{"compound": "Sn4HfS4Se6", "space_group": "P3m1", "method": "r²SCAN+D3(BJ)", "electron effective mass [m_e]": 0.45}
{"compound": "SrAuBi intermetallic", "space_group": "P-6m2", "method": "PET-MAD-S 1.6 (machine-learned potential)", "bulk modulus [GPa]": 47}
{"compound": "BaLa2MgS5", "space_group": "I4/mcm", "system": "-2% uniaxial strain along [110]", "method": "r²SCAN", "mean transverse strain [%]": 0.504}
{"compound": "TaW5 intermetallic", "space_group": "C2/m", "method": "PET-OMAD-S (machine-learned potential)", "volume [Å³/atom]": 16.0}
{"compound": "Sc3ZrNi2", "space_group": "P4/mmm", "method": "GGA-PBEsol", "remark": "without LO-TO splitting", "highest zone-center phonon [cm-1]": 255}
{"compound": "hexagonal NbB2", "system": "+1.5% shear, axes [11-20] and [0001]", "method": "DFT-LDA", "density of states within about 0.2 eV of the Fermi level [states/eV per atom]": 0.350, "mean Fermi velocity [10⁵ m/s]": 8.117}
{"compound": "Fe3Co6Ni2Pd4 intermetallic", "space_group": "P1", "method": "GGA-PBEsol", "volume [Å³/atom]": 11.9}
{"compound": "Hf3PO", "space_group": "Cmcm", "method": "GGA-PBEsol", "volume [Å³/atom]": 15.1}